DFT results

compound; symmetry; system; theory; remark; result
monoclinic HfO2; P2_1/c; defect pair of Sc at the Hf position and C at the O position (ScHf–CO), charge +3, at a 3-fold site of O, C1 symmetry, local vibrational mode: the 2nd highest of 3, an asymmetric O-C-O stretch; r²SCAN; its lab check passed, but had no case like this; "isotope shift of the harmonic wavenumber (¹³C in place of ¹²C at the defect's C) -24.0 cm-1; isotope shift of the harmonic wavenumber (¹⁸O in place of ¹⁶O at an O 1.35 Å from the defect's C) -17.1 cm-1"
diamond cubic Si; Fd-3m; B on Si's site next to In on Si's site, charge 0, C3v symmetry, local vibrational mode: the only one, 2-fold degenerate; r²SCAN; "the structure may be metastable in r2SCAN; the ground state's spin is unsure; a nearby empty level may soften the modes too much"; isotope shift of the harmonic wavenumber (¹⁰B in place of ¹¹B at the defect's B) 25.8 cm-1